Computed values

cubic ZrP in Fm-3m, #225 was studied in DFT (r2SCAN), where its formation energy equals -1.52 eV/atom. cinnabar (HgS) in P3221 was studied in DFT (r2SCAN), where its formation energy equals -0.24 eV/atom. As measured, it has a formation enthalpy of -58.2 kJ/mol (α (cinnabar), 298 K). rhombohedral CsSbB6O12 in R-3, #148 was studied in r2SCAN+rVV10, where its formation energy equals -2.43 eV/atom. Within DFT (r2SCAN), hexagonal Ba2MgGa3 in P6/mmm, #191 is found to have a formation energy of -0.40 eV/atom. monoclinic ZnMoO4 in P2/c, #13 was studied in DFT (LDA), where its formation energy equals -2.10 eV/atom. Experiment gives ZnMoO4 (P-1) a formation enthalpy of -1139.7 kJ/mol. Within r2SCAN+rVV10, TlScO2 in R-3m is found to have a formation energy of -2.61 eV/atom. Within DFT (PBEsol), Rh2Pd2Be3Al in P4/mmm is found to have a formation energy of -0.77 eV/atom. Pb in Fm-3m was studied in r2SCAN+rVV10, where its formation energy equals 0.00 eV/atom. BaCoPtGe2 in I-4m2 was studied in DFT (PBEsol), where its formation energy equals -0.55 eV/atom. Within r2SCAN+rVV10, monoclinic LiZn2Cl5 in P21, #4 is found to have a formation energy of -1.57 eV/atom. Within DFT (r2SCAN), orthorhombic ScHf2S4 in Amm2, #38 is found to have a formation energy of -1.82 eV/atom. Within r2SCAN+rVV10, orthorhombic K2SbO2(PO4) in Pnma, #62 is found to have a formation energy of -2.20 eV/atom. Within r2SCAN+rVV10, monoclinic Sr3Si2As4 in C2/c, #15 is found to have a formation energy of -1.01 eV/atom. Within DFT (r2SCAN), hexagonal Na2AuGa in P63/mmc, #194 is found to have a formation energy of -0.28 eV/atom. BaHfS3 in P63mc was studied in DFT (r2SCAN), where its formation energy equals -2.08 eV/atom. tetragonal SrZnP2 in I-4m2, #119 was studied in r2SCAN+rVV10, where its formation energy equals -0.74 eV/atom. Within DFT (r2SCAN), Li2TiSnS4 in Cm is found to have a formation energy of -1.20 eV/atom. Within r2SCAN+rVV10, monoclinic WOBr3 in C2/m, #12 is found to have a formation energy of -1.07 eV/atom. Experiment gives WOBr3 (phase not stated) a formation enthalpy of -527 kJ/mol (single crystal). Within r2SCAN+rVV10, Bi4SnSe7 in P-3m1 is found to have a formation energy of -0.44 eV/atom. Within DFT (r2SCAN), orthorhombic CaGeAs in Cmcm, #63 is found to have a formation energy of -0.69 eV/atom. Li2SnGeS4 in C2 was studied in r2SCAN+rVV10, where its formation energy equals -0.88 eV/atom. tetragonal RaSrBi in I4/mmm, #139 was studied in r2SCAN+rVV10, where its formation energy equals -0.95 eV/atom. cubic CuAu3 in Pm-3m, #221 was studied in DFT (r2SCAN), where its formation energy equals -0.02 eV/atom. When CuAu3 (phase not stated) is measured, the formation enthalpy is -16.1 kJ/mol, or -0.0417 eV/atom (298 K). Within DFT (r2SCAN), TiMnAs in Pnma is found to have a formation energy of -0.76 eV/atom. Within DFT (r2SCAN), tetragonal TlInSe2 in I4/mcm is found to have a formation energy of -0.68 eV/atom. orthorhombic CaTa3ON5 in Cmcm, #63 was studied in DFT (r2SCAN), where its formation energy equals -1.61 eV/atom. Within DFT (r2SCAN), orthorhombic LiMnS2 in Pmmn, #59 is found to have a formation energy of -1.16 eV/atom. Within r2SCAN+rVV10, K2Te in P-62m is found to have a formation energy of -1.20 eV/atom. rhombohedral RaBaAu in R3m, #160 was studied in DFT (r2SCAN), where its formation energy equals -0.54 eV/atom. Within DFT (r2SCAN), hexagonal Mg5CuHg3 in P-62m, #189 is found to have a formation energy of -0.11 eV/atom. BeSi2O5 in P2/c was studied in DFT (r2SCAN), where its formation energy equals -2.99 eV/atom. cubic Fe3SiH in Pm-3m, #221 was studied in DFT (r2SCAN), where its formation energy equals -0.07 eV/atom.